Simulation summary

## a free-standing (100) film of 8 cation layers cut from rock salt (Fm-3m) AlN, 2×2 cell, with 3 H2O taken up on each face per 32 Å² cell
r2SCAN+rVV10 results
remark: not checked against measurements; it may have no barrier to the lower form; only metastable
formation energy from bulk wurtzite (P63mc) and free H2O molecules at 0 K: 138.3 meV per cation
excess energy over the most stable geometry identified for the same slab: 51 meV per cation